Simulation summary

ZrFe4Sn in F-43m; r²SCAN; interband ε2 (0.5 eV) 53; interband ε2 (0.75 eV) 44; interband ε2 (1 eV) 27; interband ε2 (1.25 eV) 34; interband ε2 (1.5 eV) 42; interband ε2 (2 eV) 30
ζ-CoZn13; r²SCAN; interband ε2 (0.5 eV) 54; interband ε2 (0.75 eV) 39; interband ε2 (1 eV) 42; interband ε2 (1.25 eV) 44; interband ε2 (1.5 eV) 44; interband ε2 (2 eV) 45
Sr2RhZrO6 in Fm-3m; r²SCAN; interband ε2 (0.5 eV) 1.1; interband ε2 (0.75 eV) 0.22; interband ε2 (1 eV) 0.06; interband ε2 (1.25 eV) 0.02; interband ε2 (1.5 eV) 0.02; interband ε2 (2 eV) 0.28
RhPdAuBi in F-43m; r²SCAN; interband ε2 (0.5 eV) 85; interband ε2 (0.75 eV) 34; interband ε2 (1 eV) 39; interband ε2 (1.25 eV) 21; interband ε2 (1.5 eV) 22; interband ε2 (2 eV) 18
Ti5MoBi2 in I4/mmm; r²SCAN; interband ε2 (0.5 eV) 44; interband ε2 (0.75 eV) 31; interband ε2 (1 eV) 30; interband ε2 (1.25 eV) 34; interband ε2 (1.5 eV) 26; interband ε2 (2 eV) 24
La5P4Te in Immm; r2SCAN+rVV10; interband ε2 (3 eV) 7.7; interband ε2 (5 eV) 7.5
Sr2Pt4ZnGa3 in P-4m2; r²SCAN; interband ε2 (3 eV) 8.2; interband ε2 (5 eV) 4.3
AgAu5Al4 in Immm; r²SCAN; interband ε2 (3 eV) 9.4; interband ε2 (5 eV) 4.6
Sr2Pt2Al in C2/c; r²SCAN; interband ε2 (0.5 eV) 56; interband ε2 (0.75 eV) 42; interband ε2 (1 eV) 39; interband ε2 (1.25 eV) 33; interband ε2 (1.5 eV) 21; interband ε2 (2 eV) 15
Sc2Au8Ga in Immm; r²SCAN; interband ε2 (0.5 eV) 57; interband ε2 (0.75 eV) 41; interband ε2 (1 eV) 49; interband ε2 (1.25 eV) 34; interband ε2 (1.5 eV) 31; interband ε2 (2 eV) 20
Sc3HfCu2 in P4mm; r²SCAN; interband ε2 (3 eV) 8.6; interband ε2 (5 eV) 6.9
Ni2PtSi in P4/mmm; r²SCAN; interband ε2 (0.5 eV) 19; interband ε2 (0.75 eV) 21; interband ε2 (1 eV) 31; interband ε2 (1.25 eV) 47; interband ε2 (1.5 eV) 53; interband ε2 (2 eV) 38
AmAgZnP2 in P3m1; r²SCAN; interband ε2 (3 eV) 9.7; interband ε2 (5 eV) 10
Hf2RhSi2 in P4/mbm; r²SCAN; interband ε2 (0.5 eV) 7.0; interband ε2 (0.75 eV) 15; interband ε2 (1 eV) 18; interband ε2 (1.25 eV) 20; interband ε2 (1.5 eV) 21; interband ε2 (2 eV) 23
LaYCuZn in F-43m; r²SCAN; interband ε2 (0.5 eV) 88; interband ε2 (0.75 eV) 43; interband ε2 (1 eV) 28; interband ε2 (1.25 eV) 21; interband ε2 (1.5 eV) 19; interband ε2 (2 eV) 12
TaMoCo in Ima2; r²SCAN; interband ε2 (3 eV) 23; interband ε2 (5 eV) 14
VW4Mo in C2/m; r²SCAN; interband ε2 (3 eV) 23; interband ε2 (5 eV) 23
Cu2GaSe3 in Imm2; r²SCAN; interband ε2 (3 eV) 3.7; interband ε2 (5 eV) 8.1
LuCoGa5 in P4/mmm; r²SCAN; interband ε2 (3 eV) 23; interband ε2 (5 eV) 8.2
Sr3Al2HfO9 in P-3m1; r²SCAN; interband ε2 (0.5 eV) 21; interband ε2 (0.75 eV) 4.9; interband ε2 (1 eV) 1.2; interband ε2 (1.25 eV) 0.52; interband ε2 (1.5 eV) 0.52; interband ε2 (2 eV) 0.54
ordered MgIn0.8Ga0.2 in P4/mmm; r²SCAN; interband ε2 (3 eV) 8.0; interband ε2 (5 eV) 1.3
TaVW14 in Cmmm; r²SCAN; interband ε2 (0.5 eV) 23; interband ε2 (0.75 eV) 24; interband ε2 (1 eV) 30; interband ε2 (1.25 eV) 32; interband ε2 (1.5 eV) 30; interband ε2 (2 eV) 24
Y2Ag7 in Cmcm; r²SCAN; interband ε2 (0.5 eV) 112; interband ε2 (0.75 eV) 54; interband ε2 (1 eV) 38; interband ε2 (1.25 eV) 27; interband ε2 (1.5 eV) 19; interband ε2 (2 eV) 12
LaAgAu2 in Pmmn; r²SCAN; interband ε2 (0.5 eV) 60; interband ε2 (0.75 eV) 39; interband ε2 (1 eV) 29; interband ε2 (1.25 eV) 23; interband ε2 (1.5 eV) 21; interband ε2 (2 eV) 16